Calculated properties

Compound & Symmetry & System & Functional & Result \\
\hline
CdSe & - & thin film exposing the (10-10) face, about 11 Å thick, with S for the outermost Se & DFT (PBEsol) & mean distance to the nearest neighbour 2.536 Å; height between the outermost atoms 8.768 Å; distance from a replaced site to the nearest atom of the rest of the film 2.415 Å \\
CaIrFeGe₂ (100) surface & I-4m2, #119 & 8.1 Å film & DFT (PBEsol) & mean distance to the nearest neighbour 2.506 Å; distance between the film's outermost nuclei 6.664 Å; shortest distance between two atoms 2.367 Å \\
Hf₂S (10-11) surface & P6₃/mmc, #194 & 11.2 Å film & r2SCAN meta-GGA & mean distance to the nearest neighbour 2.596 Å; distance between the film's outermost nuclei 10.19 Å; shortest distance between two atoms 2.556 Å \\
CdI₂ & R-3m, #166 & two-dimensional (2D) nanosheet, 1 layer & HSE06+D3 & mean distance to the nearest neighbour 3.005 Å; height between the outermost atoms 3.430 Å; lattice constant a 4.273 Å \\